Simulation summary

With r²SCAN+rVV10, we obtain for MnCuZnP₂ [P3m1] a calculated band-gap energy of 0.00 eV.
With r²SCAN, we obtain for LiO₂ [Cccm] a max. atomic moment of 0.30 μ_B and a saturation magnetization of 0.00 T.
With r²SCAN, we obtain for Co₆C₉H₁₄Se₆ [Cm] a shear modulus of 9 GPa and a Young modulus of 23 GPa.
With r²SCAN, we obtain for Ti₂V₁₁Al₃ [Pm3̄m] a magnetic moment per atom of 0.00 μ_B/atom.
Calculations on Mn₃Pd [R3̄m] with r²SCAN yield a shear modulus of 55 GPa and a Young modulus of 141 GPa.
With PBEsol+DMFT at 600 K with J = 0.35 eV and a fixed double counting, paramagnetic, we obtain for L21 Co₂CrSi (j: 0.35, double counting: fixed, bands: pbesol, kelvin: 600) a DMFT gap in the paramagnetic phase of 0.0 eV, a DMFT mass enhancement 1/Z of 1.68, a γ_DMFT per f.u. of 39.9 mJ/(mol K²), a largest screened local moment along one axis from paramagnetic DMFT of 0.84 μ_B and a largest instantaneous local magnetic moment along one axis from DMFT of 1.93 μ_B.
With r²SCAN+rVV10, we obtain for H₄Si₅C₂O₈ [I4̄] a ρ of 1.64 g cm⁻³, an energy above the convex hull of competing phases of 62 meV per atom and a cohesive energy E_c of 5.74 eV per atom.
With r²SCAN+rVV10, we obtain for La4AsO2 [I4/mmm] (remark: the magnetic order is undecided) a max. atomic moment of 0.10 μ_B, a saturation magnetization of 0.04 T and an absolute spin polarisation at the Fermi level of 22 %.
Calculations on NiCr₃O₆ [C2/m] with r²SCAN+U yield a max. atomic moment of 2.29 μ_B, a saturation magnetization of 1.12 T, an absolute spin polarisation at the Fermi level of 100 % and a FM stabilisation energy against the most favourable competing order of 8 meV per magnetic atom.
With r²SCAN+U, we obtain for CoHfO₃ [P6₃cm] a calculated E_g^dir of 3.14 eV.
Calculations on Lu2Si2O7 [C2/m] with an optimally tuned hybrid (PBE-based, with a spin-orbit correction) yield a calculated energy difference ΔE_g between the smallest direct and fundamental band gaps using the optimally tuned (OT) hybrid of 0.00 eV.
Calculations on MoNSeO₇ [P2₁] with r²SCAN+rVV10 yield a ΔE_f of -1.11 eV per atom.